Substitutional Zr on the Si site at the 90° Shockley partial dislocation in cubic Si (silicon) (Fd-3m, no. 227) (Burgers vector 1/6⟨112⟩, line along ⟨110⟩, glide plane (111), core structure: glide set, with the double-period reconstruction, one defect per 15.4 Å of line) was studied in r2SCAN, where its distance from Zr to its nearest atom (in the bulk, charge 0) equals 2.54 Å, its Löwdin charge of Zr (in the bulk, charge 0) equals 0.62 e and its relaxation volume (in the bulk, charge 0) equals 6.6 Å³.